DFT results

interstitial O in a TiN(001)/m-HfO2(010)/TiN(001) stack with an excess of 7.5 O per nm², in the electrode, 2.4 Å from interface 1, 9.4×10¹³ cm⁻² by LAK (remark: one site in one model; the defect moves or rebonds away from this site; includes a wider rearrangement of the stack; only its sign was checked against measurements) -> ΔΦB,n (> 0 when the effective work function increases) 0.02 eV
Mg on Zr's site in a stack of monoclinic ZrO2(010) between TiN(001) electrodes with 5.5 more O per nm², 3.2 Å from the electrode's outer plane at interface 1, in the monoclinic ZrO2, at a site bonded to 7 O, 9.2×10¹³ per cm² by HSE (remark: one site in one model; only its sign was checked against measurements) -> ΔΦB,n (> 0 when the effective work function increases) 0.22 eV